Calculated properties

Crystal & Symmetry & System & Method & Remark & Calculated band gap [eV] & observed \\
\hline
Sc₈SnPb₃N₂ & #38 & - & HSE06 & - & 0.00 & - \\
Sc₈AsP₅Se₂ & #71 & on the lattice of Sc8AsP5S2 & HSE06 & - & 0.00 & - \\
ordered In₀.₅Ga₀.₅As & #156 & - & HSE12s & - & 0.54 & In0.5Ga0.5As (alloy, F-43m): band gap 0.81 eV \\
Li₄AlGa₃O₈ & #1 & - & evGW0@PBEsol & - & 6.36 & - \\
TiZrCN & #99 & - & HSE06 & - & 0.00 & - \\
La₃SnN₂ & #139 & at 3 GPa & HSE06 & - & 0.00 & - \\
LaVGeN & #129 & on the lattice of LaNiGeN & r²SCAN & - & 0.00 & - \\
LaYbH₂O₄ & #6 & -0.8% biaxial strain in the (100) plane & HSE06 & 4f levels left out & 5.45 & - \\
MgPt₄PdSb & #123 & -1.5% biaxial strain in the (001) plane & PBEsol & - & 0.00 & - \\
CdTiN₂ & #141 & - & mBEEF & - & 0.20 & - \\
Ba4Ta2O9 & P63/m & +2.4% uniaxial strain along [1-100] & LDA & - & 3.86 & - \\
TiPt₆Ge₆ & #191 & - & r²SCAN & - & 0.00 & - \\